First-principles data

Q: What does DFT (r2SCAN) give for Ba2Sn8Bi (space group P-1) (remark: metallic, and in good metals electrons carry most of the heat)?
A: The ratio of bulk to shear moduli (K/G) is 2.13, the longitudinal sound velocity is 3.04 km/s, the transverse acoustic velocity is 1.63 km/s, the mean acoustic wave velocity is 1.82 km/s, the Debye temperature is 172 K and the minimum phonon thermal conductivity is 0.35 W/(m·K).

Task: estimate the r2SCAN+rVV10 result for RbAgPuCl5 (space group C2/c).
Answer: ΔEf -2.0 eV/atom

Task: estimate the DFT (r2SCAN) result for Y2Ni3CuGe4 (space group P-4m2).
Answer: R at λ = 450 nm 41 %, R at λ = 550 nm 40 %, R at λ = 633 nm 51 % and R at λ = 650 nm 54 %

Task: estimate the DFT (r2SCAN) result for Ta2Ni3Zn (space group P6_3/mmc).
Answer: calculated band gap including spin-orbit coupling 0.00 eV